First-principles data

[r²SCAN+U] CCoNa5O5 (P2): principal component of the electric field gradient at the cobalt site = -1.64 ×10²¹ V/m², electric field gradient asymmetry η at the cobalt nucleus = 0.77, size of the Co NMR quadrupolar coupling C_Q = 16.6 MHz, maximum cobalt nuclear quadrupole resonance (NQR) frequency = 3.33 MHz, principal component of the electric field gradient at the carbon site = 3.23 ×10²¹ V/m², electric field gradient asymmetry η at the carbon nucleus = 0.07
[r²SCAN with spin–orbit coupling] H2INaS (Pmma): VB spin splitting = 0.00 meV, coefficient α of the SOC-induced valence-band spin splitting = 0.00 eV Å, SOC-induced conduction-band spin splitting = 0.00 meV, conduction band spin splitting parameter α_c = 0.00 eV Å
[r²SCAN] Cu3FePt4 (P4/mmm): ρ × λ (worst axis) = 14.7 ×10⁻¹⁶ Ω m², charge-current spin polarization P_j = 54 %
[r²SCAN] CuAl2-type dimanganese boride: mean atoms-in-molecules (AIM) charge on Mn = 0.42 e, mean atoms-in-molecules (AIM) charge on B = -0.84 e
[r²SCAN] NaTlP2O6 (C2/c): P–O nearest-neighbor distance = 1.48 Å, Na–O nearest-neighbor distance = 2.28 Å, Tl–O nearest-neighbor distance = 2.81 Å
[r²SCAN] dicobalt arsenide (P-62m): magnetic moment per atom = 0.37 Bohr magnetons per atom
[r²SCAN] Ga2SrZn6 (P4/mmm): 3d-projected electron count per Zn site in the occupied bands = 10, occupied Zn 3d band center relative to the Fermi level = -7.84 eV, 4s-projected electron count per Ga site in the occupied bands = 1.5, occupied Ga 4s band center relative to the Fermi level = -6.69 eV, 4p-projected electron count per Ga site in the occupied bands = 3.3, occupied Ga 4p band center relative to the Fermi level = -2.88 eV
[r²SCAN] BaMg3 (Fm-3m): reflectance at 450 nm = 65 %, reflectance at 550 nm = 61 %, reflectance at 633 nm = 60 %, reflectance at 650 nm = 59 %